Crystal  Symmetry  Theory  Result  measured
AgKSe  P4/nmm, #129  HSEsol  computed lowest direct bandgap 1.30 eV; D_calc 4.96 g/cm3; formation energy with respect to competing phases 14 meV per atom  density 4.84 g/cm³ (PbFCl type, X-ray density, X-ray diffraction)
NpUFr2O6  Fm-3m, #225  r2SCAN+U  computed lowest direct bandgap 0.89 eV  -
FeAlO2(OH)2  Fdd2  HSE06  computed lowest direct bandgap 3.66 eV  -
LiH2(BH4)  Fdd2  HSE06  computed lowest direct bandgap 7.55 eV; D_calc 0.55 g/cm3; formation energy with respect to competing phases 47 meV per atom  -
InYRa2O5  P4/nmm, #129  HSE06  computed lowest direct bandgap 3.24 eV  -
Cd3Ba4O4S3  P63mc, #186  HSE06  computed lowest direct bandgap 3.06 eV  -
VRb2F6  I4/mmm, #139  PBE  computed lowest direct bandgap 0.20 eV  -
AlGaLi2Te4  I-4, #82  HSE06  computed lowest direct bandgap 2.95 eV  -